Task: estimate the RPBE ΔSCF on r2SCAN+rVV10 geometries result for a surface Rh atom (bonded to 9 Rh, and to 2 C of the adsorbate; 0.2 Å above the adsorbate-free surface's top heavy atom; one of 2 alike) beside intact adsorbed pyrrole on pristine Rh(111) (adsorbed at an areal density of 1.01/nm²) (remark: its lab check passed, but had no case like this).
Answer: Rh 3d5/2 XPS peak position on a Fermi-referenced binding-energy scale calibrated with one measured line 307.24 eV and Rh 3d5/2 CLS relative to the substrate component 0.02 eV